mTASK predicts that trigonal RhPt2Ga2 (P-3m1) has a density of states within about 0.2 eV of the Fermi level of 0.192 states/eV per atom.
TM gives the (10-10) surface of V (Im-3m) (11.1 Å film) a density of states within about 0.2 eV of the Fermi level of 1.699 states/eV per atom.
mBEEF predicts that the (11-20) surface plane of rhombohedral ordered HfAs0.5P0.5 (R3m) (10.9 Å film) has a density of states within about 0.2 eV of the Fermi level of 0.453 states/eV per atom.
PBEsol gives the (110) surface plane of monoclinic Co2Ni3Al2 (C2/m) (9.8 Å film) a density of states within about 0.2 eV of the Fermi level of 0.989 states/eV per atom, a spin polarisation near the Fermi level of -43.61 % and a largest spin moment on one atom of 1.375 μB.
LDA predicts that a (10-10) film of TiNbNi2Zn2 (about 15 Å thick) has a density of states within about 0.2 eV of the Fermi level of 0.757 states/eV per atom.
rev-vdW-DF2 gives tetragonal SrCuGaN (P4/nmm) (remark: doubtful) a density of states within about 0.2 eV of the Fermi level of 0.273 states/eV per atom.
r2SCAN gives the (110) surface plane of tetragonal CoNi3Cu2 (P4mm) (3.5 Å film) a density of states within about 0.2 eV of the Fermi level of 0.920 states/eV per atom and a largest spin moment on one atom of 2.080 μB.
r2SCAN predicts that the (110) surface plane of cubic MnNiSn (F-43m) (6.1 Å film) has a density of states within about 0.2 eV of the Fermi level of 0.477 states/eV per atom and a largest spin moment on one atom of 4.167 μB.